DFT results

Q: What does rev-vdW-DF2 give for a (100)-oriented surface of matlockite-type BaFCl (space group #129) (t_film = 11.1 Å) (remark: doubtful: it includes the strain energy of another functional's geometry)?
A: The surface energy γ is 0.6 J m-2.

Task: estimate the SevenNet-l3i5 (machine-learned potential) result for ordered Ge0.75Si0.25 (space group #186).
Answer: volume 23 Å3/atom

Q: What does DFT (PBEsol) give for a (100)-oriented surface of NiPtV (space group #44) (t_film = 4.0 Å)?
A: The mean nearest-neighbour (NN) spacing is 2.419 Å, the slab thickness d between the centres of the outermost atoms is 2.697 Å and the shortest interatomic distance d_min is 2.208 Å.

Q: What does r2SCAN+D3(BJ) give for ordered Ta0.25Nb0.75SSe (space group #156)?
A: The E_form is -1.1 eV atom⁻¹.

Task: estimate the DFT (PBE) result for CdZnSSe (space group P3m1).
Answer: E_form -0.6 eV atom⁻¹

Q: What does DFT (PBEsol) give for Bi substituting for Sn in Mg2SnGeO6 (space group R3) (1 in 4)?
A: The net spin magnetic moment per cell is 0.932 Bohr magnetons and the highest spin moment of any atom is 0.170 Bohr magnetons.

Q: What does RPBE give for the (11-20) surface of GaAlNP (space group P3m1) (5.3 Å film)?
A: The computed energy gap is 1.1 eV.

Q: What does PBE+D3(BJ) give for the Al_{Sn} defect (site 1 of 9) in ordered Sn0.9Si0.1 (space group #160) (3.7% Al doping) (remark: doubtful)?
A: The density of states within about 0.4 eV of the Fermi energy is 0.138 states/eV per atom.

Task: estimate the SevenNet-l3i5 (machine-learned potential) result for NiTiGe (space group #62).
Answer: volume 14 Å3/atom

Q: What does DFT (PBE) give for a (001)-oriented surface of C49 zirconium disilicide (t_film = 7.4 Å)?
A: The density of states within about 0.2 eV of the Fermi energy is 0.404 states/eV per atom.

Q: What does PET-OMAD-S+D3(BJ) (machine-learned potential) give for an isolated sheet of ordered In0.5Ga0.5S0.25Se0.75 (space group #8) (2-layer-thick film)?
A: The cleavage energy E_cl is 0.5 J m-2.

Q: What does PBE+D4 give for a (110) film of InP (about 10 Å thick, with Sb for the outermost P)?
A: The IP is 4.1 eV.

Q: What does DFT (PBEsol) give for TiNiZn3SiO8 (space group #160)?
A: The reciprocal of the direction-averaged inverse hole effective mass is 1.852 m_e, the G_H is 63.69 GPa, the E_Hill is 172.1 GPa, the highest Γ-point phonon frequency of the simulation cell is 770.9 cm^-1, the highest spin moment of any atom is 1.514 Bohr magnetons and the ΔH_mix relative to Ni4TiSiO8 (F-43m) and Zn4TiSiO8 (F-43m) is 0.664 meV/atom.

Task: estimate the DFT (PBEsol) result for VWS4 (space group #187) (remark: doubtful: it includes the strain energy of another functional's geometry).
Answer: E_form -0.9 eV atom⁻¹

Task: estimate the optB88-vdW result for the As_{Se} defect (next to 1 Sn and 2 Ti) in SnTiSe4 (space group #10) (substituted fraction x = 1/16).
Answer: density of states within about 0.4 eV of the Fermi energy 0.330 states/eV per atom

Task: estimate the PET-OMat-S (machine-learned potential) result for the Au_{Li} defect in SnPd2Li (space group #225) (substituted fraction x = 1/8).
Answer: substitution energy E_sub 1.1 eV